formula  symmetry  system  theory  remark  result
Si2H2Cl4  P21/c, no. 14  -  DFT-LDA  -  lowest ω_opt(Γ) (< 0 if imaginary) 39.47 cm^-1
MgHfZn  P4/nmm, no. 129  -  GGA-PBEsol  -  lowest ω_opt(Γ) (< 0 if imaginary) 88.22 cm^-1
TlCoF6  R-3, no. 148  -  PET-OMat-S (machine-learned potential)  -  lowest ω_opt(Γ) (< 0 if imaginary) 119.4 cm^-1
ordered Hf0.5Zr0.5TiMnRu  P-4m2, no. 115  -  r²SCAN  doubtful  lowest ω_opt(Γ) (< 0 if imaginary) -446.7 cm^-1
Zr4RuNi  P4/mmm  -  PET-OMat-S (machine-learned potential)  -  lowest ω_opt(Γ) (< 0 if imaginary) 60.87 cm^-1
AgW3  Fm-3m  -  DFT-LDA  -  lowest ω_opt(Γ) (< 0 if imaginary) 96.63 cm^-1
La2PtNi3  R-3m  -  MACE-MPA-0 (machine-learned potential)  -  lowest ω_opt(Γ) (< 0 if imaginary) 60.43 cm^-1
ZrTeHI  R3m, no. 160  -  rev-vdW-DF2  -  lowest ω_opt(Γ) (< 0 if imaginary) 91.18 cm^-1
uranyl oxide  P212121, no. 19  -  r²SCAN  -  lowest ω_opt(Γ) (< 0 if imaginary) 64.96 cm^-1; ε_∞ (isotropic average) 5.795; static refractive index n(0) averaged over directions 2.407
C16H30Si2  P-1, no. 2  pressurized to 1 GPa  HSE06+D3(BJ)  -  lowest ω_opt(Γ) (< 0 if imaginary) 57.83 cm^-1
SrNi2Si2  I4/mmm, no. 139  -  SevenNet-0 (machine-learned potential)  -  lowest ω_opt(Γ) (< 0 if imaginary) 92.41 cm^-1
NbMoO5  P4/nmm, no. 129  -  MACE-MPA-0 (machine-learned potential)  -  lowest ω_opt(Γ) (< 0 if imaginary) 59.89 cm^-1
NpAl3  Pm-3m, no. 221  +4.5% uniaxial deformation along [110]  GGA-PBEsol  not the ground state  lowest ω_opt(Γ) (< 0 if imaginary) 161.8 cm^-1
Ni3CuIn2  P3m1, no. 156  -  SevenNet-0 (machine-learned potential)  -  lowest ω_opt(Γ) (< 0 if imaginary) 58.56 cm^-1
CoNi2Al8  P-1  -  MACE-MPA-0 (machine-learned potential)  -  lowest ω_opt(Γ) (< 0 if imaginary) 90.25 cm^-1
AuCuZn2  Pmmn, no. 59  -0.8% (001) biaxial strain  r²SCAN  -  lowest ω_opt(Γ) (< 0 if imaginary) 60.83 cm^-1
V8CrRe  C2/m, no. 12  -  GGA-PBEsol  -  lowest ω_opt(Γ) (< 0 if imaginary) 149.2 cm^-1
ordered Zr3Hg0.5Zn0.5  Pm-3, no. 200  -  PET-OMat-S (machine-learned potential)  -  lowest ω_opt(Γ) (< 0 if imaginary) 94.67 cm^-1
Ti2Ni4CdGa  P4/mmm, no. 123  -  PET-OMat-S (machine-learned potential)  -  lowest ω_opt(Γ) (< 0 if imaginary) 57.40 cm^-1
NiAuAgIn2  P3m1, no. 156  -  PET-OMat-S (machine-learned potential)  -  lowest ω_opt(Γ) (< 0 if imaginary) 55.64 cm^-1
ordered NaIn0.5Al0.5Se2  I-4, no. 82  -  AM05  -  lowest ω_opt(Γ) (< 0 if imaginary) 55.01 cm^-1
Si13C  Imm2, no. 44  -  MACE-MPA-0 (machine-learned potential)  -  lowest ω_opt(Γ) (< 0 if imaginary) 84.16 cm^-1
RuZn2Cu4  R3m, no. 160  -  PET-OMat-S (machine-learned potential)  -  lowest ω_opt(Γ) (< 0 if imaginary) 39.88 cm^-1
TaSn  P63/mmc, no. 194  -  GGA-PBEsol  -  lowest ω_opt(Γ) (< 0 if imaginary) -54.92 cm^-1